Simulation summary

low quartz (silica), substitutional phosphorus on the silicon site neighboring hydrogen in an interstitial position, charge 0, C1 symmetry, local vibrational mode: the 5th highest of 6, mainly a stretch of O-P, in a phonon gap by DFT-r2SCAN → fractional contribution to the kinetic energy of the mode from one oxygen atom located 1.60 Å from the defect phosphorus 0.41, fractional contribution to the kinetic energy of the mode from one oxygen atom located 1.63 Å from the defect phosphorus 0.21, kinetic energy distribution (KED) fraction for the P atom in the defect 0.10, mode kinetic energy fraction on the top contributor of 3 nearby Si atoms 0.07, fractional contribution to the kinetic energy of the mode from one oxygen atom located 1.67 Å from the defect phosphorus 0.06, mode kinetic energy fraction on the 2nd-largest contributor of 3 nearby Si atoms 0.04
low-density a-InGaZnO4 (ρ = 5.53 g/cm³), In atom (bonded to 5 O; 3.81 Å from the defect) at interstitial H (charge -1; as H on metal; nearest metals Zn at 1.6 Å, Zn at 1.7 Å, Zn at 2.9 Å, Zn at 3.1 Å and In at 3.3 Å) by DFT-r2SCAN (remark: not checked against measurements; a learned potential made the glass; usually not the lowest form at this charge; without the cell's charged background, about 0.2 eV higher per unit of positive charge; with the core hole its sign may differ) → In 1s binding energy shift in the initial-state approximation, relative to the In mean in the pristine film -0.13 eV, initial-state In 1s core-level binding energy shift relative to the same atom in the defect-free structure -0.04 eV
a-HfO2 with a surface OH coverage of 6.7 per nm², reaction [C6H5N]H* + Hf(NEtMe)4 → [C6H5N]Hf(NEtMe)3* + HNEtMe (Hf(NEtMe)4 = tetrakis(ethylmethylamido)hafnium) at a full inhibitor layer of aniline (bound by aniline + OH* → C6H6N* + H2O; 4.2 per nm²), less one molecule per cell,, 1.19 nm² cell by HSE06-D3(BJ)//r2SCAN+rVV10 (remark: not checked against measurements; one patch of a glass that a learned potential made) → transition-state energy referenced to the reactants at infinite separation 0.12 eV, reaction energy before product desorption, relative to the separated reactants 0.00 eV, ΔE_rxn (separated reactants → separated products) 0.11 eV
bare (110) face of tungsten, reaction HfCl4 → HfCl3* + Cl* at a full inhibitor layer of iodoethane (bound by EtI → C2H4* + I* + ½ H2; 2.7 per nm²), less one molecule per cell,, 1.48 nm² cell by r2SCAN+rVV10 (remark: not checked against measurements; the inhibitors move aside, over an unknown barrier; the reference layer relaxed to a lower form) → reaction energy before product desorption, relative to the separated reactants -2.27 eV
reaction Ru(C2H5)Cp(CO)2* + O* → Ru(CH3CH)Cp(CO)2* + OH* on Ru(10-15) by rev-vdW-DF2 (remark: this method puts whole depositions too far uphill) → ΔE_rxn (species adsorbed separately) -0.25 eV
a 3-atom Ta cluster on Si(111), with one CH3 on each top Si atom, unreacted with the surface by DFT-PBEsol (remark: the same calculation in r2SCAN+rVV10 missed its lab check; may include a change of the surface itself; rests on an intact structure that is metastable against reacting with the surface) → energy of the heaped or upright form less the flat-lying form -1.35 eV
decomposition of surface-bound HCO to surface-bound CO and hydrogen adatom on Mo(110) by RPBE//rev-vdW-DF2 → activation barrier relative to the adsorbed reactant 0.53 eV
isolated Ar⁰–Zr⁰ atom pair, lowest electronic state found, spin-unrestricted by scalar-relativistic CCSD(T) (remark: unlike r2SCAN's) → number of spin-up minus spin-down electrons with the atoms 1 Å apart 0.00, number of spin-up minus spin-down electrons with the atoms 1.2 Å apart 2, number of spin-up minus spin-down electrons with the atoms 1.3 Å apart 2, number of spin-up minus spin-down electrons with the atoms 1.4 Å apart 2, number of spin-up minus spin-down electrons with the atoms 1.5 Å apart 2, number of spin-up minus spin-down electrons with the atoms 2.2 Å apart 2